{"formula": "A15 Cr₃Ge", "case": "Zn-on-Cr substitution (Zn_Cr), 1 in 24", "xc": "r²SCAN", "ΔE_sub [eV]": 1.39}
{"formula": "TaNb₄Si₃", "sg": "C2/c, monoclinic", "case": "In-on-Si substitution (In_Si) (next to 8 Nb and 2 Si), 1 in 12", "xc": "HSE06", "ΔE_sub [eV]": 2.98}
{"formula": "InGa₂Al₄N₇", "sg": "R3m, rhombohedral", "case": "S-on-N substitution (S_N) (site 5 of 7), 1 in 21", "xc": "HSE06", "remark": "doubtful: it includes the strain energy of another functional's geometry", "ΔE_sub [eV]": 2.78}
{"formula": "chalcopyrite CuGaTe₂", "case": "Mo-on-Cu substitution (Mo_Cu), 1 in 16", "xc": "PBEsol", "ΔE_sub [eV]": 3.12}
{"formula": "Ge₃P₄", "sg": "P4̄3m, cubic", "case": "In-on-Ge substitution (In_Ge), 1 in 24", "xc": "N12", "remark": "doubtful: it includes the strain energy of another functional's geometry", "ΔE_sub [eV]": 0.73}
{"formula": "Ag3Cu2", "sg": "P4/mmm", "case": "Cd substituting for Ag (next to 12 Ag), 1 in 24", "xc": "MACE-MPA-0 (machine-learned potential)", "ΔE_sub [eV]": -0.20}
{"formula": "PtAg₃", "sg": "Pm3̄m, cubic", "case": "Cu-on-Ag substitution (Cu_Ag), 1 in 24", "xc": "r²SCAN+SOC", "remark": "doubtful: it includes the strain energy of another functional's geometry", "ΔE_sub [eV]": 0.15}
{"formula": "AcScO₃", "sg": "Imma, orthorhombic", "case": "Zr-on-Ac substitution (Zr_Ac), 1 in 8", "xc": "PET-OMat-S (machine-learned potential)", "ΔE_sub [eV]": 1.84}
{"formula": "Ti2PSb", "sg": "P63/mmc", "case": "Ge substituting for Sb, 1 in 8", "xc": "HSE06", "ΔE_sub [eV]": 0.53}
{"formula": "TiS₂", "sg": "I4₁/amd, tetragonal", "case": "Ru-on-Ti substitution (Ru_Ti), 1 in 8", "xc": "PBEsol", "remark": "doubtful", "ΔE_sub [eV]": 3.18}
{"formula": "W₂MoN₃", "sg": "P6̄m2, hexagonal", "case": "S-on-N substitution (S_N) (next to 6 W), 1 in 12", "xc": "MS2", "remark": "doubtful: it includes the strain energy of another functional's geometry", "ΔE_sub [eV]": 2.18}
{"formula": "SnGe₁₁", "sg": "Cm, monoclinic", "case": "Sb-on-Sn substitution (Sb_Sn), 1 in 4", "xc": "PBEsol", "ΔE_sub [eV]": 0.49}
{"formula": "Au₃SnSb₂", "sg": "I4/mmm, tetragonal", "case": "Mg-on-Sn substitution (Mg_Sn), 1 in 5", "xc": "PBEsol", "ΔE_sub [eV]": -0.30}
{"formula": "TaW₃S₂Se₆", "sg": "Pmm2, orthorhombic", "case": "Br-on-Se substitution (Br_Se) (site 1 of 3), 1 in 12", "xc": "r²SCAN+rVV10", "ΔE_sub [eV]": 0.61}
{"formula": "Hf₃Ge₂", "sg": "P4/mbm, tetragonal", "case": "Re-on-Ge substitution (Re_Ge), 1 in 12", "xc": "PBEsol", "ΔE_sub [eV]": 2.44}
{"formula": "Al₆PAs₅", "sg": "C222, orthorhombic", "case": "Sb-on-As substitution (Sb_As) (site 1 of 3), 1 in 10", "xc": "r²SCAN", "ΔE_sub [eV]": 1.01}
{"formula": "NiAl₂O₄", "sg": "I4₁/amd, tetragonal", "case": "Pd-on-Al substitution (Pd_Al), 1 in 8", "xc": "vdW-DF-C09", "remark": "doubtful: it includes the strain energy of another functional's geometry", "ΔE_sub [eV]": 6.80}
{"formula": "TaNb₃As₂P₂", "sg": "C2, monoclinic", "case": "S-on-As substitution (S_As) (site 2 of 2), 1 in 8", "xc": "r²SCAN", "ΔE_sub [eV]": -0.82}
{"formula": "CaPd2GeSi", "sg": "I4mm", "case": "Ga substituting for Si, 1 in 5", "xc": "r²SCAN", "ΔE_sub [eV]": 0.12}
{"formula": "Ca₃RhZn₃", "sg": "P1̄, triclinic", "case": "Cu-on-Zn substitution (Cu_Zn) (3-fold site), 1 in 12", "xc": "HSE06", "ΔE_sub [eV]": 0.70}
{"formula": "CdSe", "sg": "Fm-3m", "case": "Ge substituting for Se, 1 in 16", "xc": "r²SCAN", "remark": "doubtful: it includes the strain energy of another functional's geometry", "ΔE_sub [eV]": 3.49}
{"formula": "BaSrMgTaO₆", "sg": "F4̄3m, cubic", "case": "Zr-on-Sr substitution (Zr_Sr), 1 in 4", "xc": "HSE06", "ΔE_sub [eV]": -5.89}
{"formula": "ScHf₂Pt₉", "sg": "P4/mmm, tetragonal", "case": "W-on-Hf substitution (W_Hf), 1 in 8", "xc": "r²SCAN", "remark": "doubtful", "ΔE_sub [eV]": 3.95}
{"formula": "Pd₂Au₅Zn", "sg": "Pbam, orthorhombic", "case": "Ni-on-Au substitution (Ni_Au) (site 3 of 3), 1 in 20", "xc": "r²SCAN", "ΔE_sub [eV]": 0.57}